Calculated properties

CuCrS2 (11-20) surface [R3m, no. 160], film thickness 5.2 Å | PBEsol | specific surface energy: 0.8 J/m²
IrPt2 [P-3m1, no. 164], Ru-on-Ir substitution (Ru(Ir)), substituted fraction x = 1/9 | LDA (remark: doubtful: it includes the strain energy of another functional's geometry) | substitution energy: -0.1 eV
PdPtF8 [Imm2] | PBEsol | effective mass of electrons: 3.29 m₀
FeBi2F8 [C2/m], (001) surface, 8.8 Å film | CHGNet 0.3.0 (machine-learned potential) | specific surface energy: 0.2 J/m²
Au2Cu (001) surface [I4/mmm, no. 139], film thickness 16.5 Å | r2SCAN | specific surface energy: 0.8 J/m²
Hf2ZrSnSe8 [P3m1], In substituting for Sn, 1 in 4 | r2SCAN+D3(BJ) | unit-cell parameter a: 3.777 Å | cell length c: 24.83 Å | mean dopant-site bond length (CN = 6): 2.733 Å | ΔV_atom/V_atom: -0.238 %
LaZrNbN3 [P2_1/m, no. 11] | PBEsol | density of states within about 0.4 eV of the Fermi energy: 0.341 states/eV per atom | arithmetic mean of the Voigt and Reuss shear moduli: 121.9 GPa | Hill-averaged Young's modulus: 309.4 GPa | Voigt-Reuss-Hill Poisson ratio ν_VRH: 0.269 | speed of sound (longitudinal, polycrystalline): 7.067 km s⁻¹ | transverse wave speed c_T in a polycrystalline solid: 3.974 km s⁻¹
AcZn2VN4 (100) surface [I-42m, no. 121], film thickness 13.4 Å | PBEsol | specific surface energy: 1.3 J/m²
MgYCu [Pbcm, no. 57], Au-on-Mg substitution (Au(Mg)), substituted fraction x = 1/8 | r2SCAN+SOC | density of states within about 0.4 eV of the Fermi energy: 0.629 states/eV per atom
CaLaPdCu [F-43m, no. 216], neutral Ca monovacancy (V(Ca)), 32-atom supercell, referenced to the pure elements | PET-OMAD-S (machine-learned potential) | defect formation energy: 1.9 eV
Hf2Ti2Cr3N7 [R3m, no. 160], C-on-N substitution (C(N)) (site 6 of 7), 14.3% C-doped | r2SCAN (remark: doubtful) | density of states within about 0.4 eV of the Fermi energy: 0.260 states/eV per atom | degree of spin polarisation around E_F: -35.43 % | net spin magnetization integrated over the cell: 6.243 μB | maximum local spin moment: 2.327 μB
LaNiGa3 (100) surface [I-4m2, no. 119], film thickness 6.3 Å | PBEsol | specific surface energy: 1.2 J/m²